a free-standing (011) film of 8 cation layers cut from polar orthorhombic (Pca21) HfO2, polar axis c, with 1 H2O taken up on each face and 1 × (H⁺ taken off on the positive face and H⁺ added on the negative face) per 37 Å² cell / r2SCAN+rVV10 (remark: not checked against measurements) / cation interlayer distance d_1,2, counted from the positive polar face: 1.382 Å / cation interlayer distance d_2,3, counted from the positive polar face: 1.969 Å / cation interlayer distance d_3,4, counted from the positive polar face: 1.722 Å / cation interlayer distance d_4,5, counted from the positive polar face: 1.816 Å / cation interlayer distance d_5,6, counted from the positive polar face: 1.744 Å / cation interlayer distance d_6,7, counted from the positive polar face: 1.843 Å
unsupported (011) nanosheet comprising 8 cationic layers of m-ZrO2 (P21/c), H2O coverage of 4 per 38 Å² on each side / r2SCAN+rVV10 (remark: not checked against measurements) / cation interlayer distance d_1,2, counted from the surface and averaged over the two sides of the slab: 1.593 Å / cation interlayer distance d_2,3, counted from the surface and averaged over the two sides of the slab: 2.127 Å / cation interlayer distance d_3,4, counted from the surface and averaged over the two sides of the slab: 1.580 Å / cation interlayer distance d_4,5, counted from the surface and averaged over the two sides of the slab: 2.137 Å
a free-standing (011) film of 8 cation layers cut from polar orthorhombic (Pca21) Hf0.5Zr0.5O2, polar axis c, Hf and Zr in alternate planes, with 2 H2O taken up on each face and 1 × (H⁺ taken off on the positive face and H⁺ added on the negative face) per 37 Å² cell / r2SCAN+rVV10 (remark: not checked against measurements) / cation interlayer distance d_1,2, counted from the positive polar face: 1.657 Å / cation interlayer distance d_2,3, counted from the positive polar face: 1.854 Å / cation interlayer distance d_3,4, counted from the positive polar face: 1.763 Å / cation interlayer distance d_4,5, counted from the positive polar face: 1.801 Å / cation interlayer distance d_5,6, counted from the positive polar face: 1.773 Å / cation interlayer distance d_6,7, counted from the positive polar face: 1.809 Å